First-principles data

compound, space group, system, method, remark, directionally averaged hole effective mass (harmonic mean) [mₑ]
Li2SnGeS4, Cm, -1% biaxial strain in the (100) plane, LAK, doubtful, 0.706
K2NaUBr6, Fm-3m, -, GGA-PBEsol, doubtful: the gap is so narrow that the bands may be inverted, 6.513